DFT results

We ran PBEsol on HSE06 geometries on Na on the Ga site in GaN (charge -1, spin 1/2, about Cs symmetry, nucleus: Na with 4 N at 2.19 to 2.26 Å, part of the defect, 2.26 Å from the atom with the most spin) (remark: the isotropic part lacks core polarization) and found that its isotropic part of the sodium-23 hyperfine tensor is -16.5 MHz and its b(²³Na) [A∥ = a + 2b] is 8.14 MHz.

When Na on the Hf site in monoclinic HfO₂ (P2₁/c) (charge -2, spin 1/2, about C1 symmetry, nucleus: Na with 7 O at 2.20 to 2.45 Å, part of the defect, 2.36 Å from the atom with the most spin) is calculated with r2SCAN on HSE06 geometries (remark: this charge is never the stable one; the isotropic part lacks core polarization), the isotropic part of the sodium-23 hyperfine tensor is 1.84 MHz and the b(²³Na) [A∥ = a + 2b] is 3.32 MHz.